Computed values

tetragonal TiSrO3, F_O-Mg_Ti associate, charge 0, spin 1/2, on the O site with 4 Sr and 2 Ti at a mean 2.49 Å, about C1 symmetry, nucleus: Sr with 11 O at 2.61 to 2.92 Å and 1 F at 2.97 Å, 2.72 Å from the atom with the most spin; PBEsol on HSE06 geometries (remark: this charge is never the stable one; some of the distortion may be the host's own); ⁸⁷Sr quadrupolar coupling constant C_Q -9.29 MHz; integrated spin magnetization in the atom's Voronoi volume -0.001 electrons